First-principles data

At the PBE+D3(BJ) level, ordered Sn0.25Ge0.625Si0.125 [Pm] (+4.5% uniaxial strain along [100], other dimensions held) shows an energy relative to the unstrained cell of 15.20 meV/atom and a uniaxial stress, positive in tension of 4.056 GPa.
At the r2SCAN level, TaW [Cmmm] (-4.5% uniaxial strain along [010], other dimensions held) (remark: without LO-TO splitting) shows a top optical phonon of 213 cm⁻¹.